Calculated properties

Compound; Method; Remark; Standard deviation across sites next to voids of the minimum single-jump diffusion barrier of N2 (q = 0) [eV]
N2_i molecule in a-In-Ga-Zn-O at an In:Ga:Zn atomic ratio of 4:1:1; HISS; "a learned potential made the glass; not checked against measurements; a lower hop is often missed; one hop doesn't show how mobile it is"; 0.65